Formula; Space group; System; Theory; Average DOS within approximately ±0.4 eV of the Fermi level [states/eV per atom]
VPd14Ga; P4/mmm, No. 123; neutral vanadium-on-palladium antisite defect (site 5 of 5), supercell of 32 atoms; r2SCAN; 0.903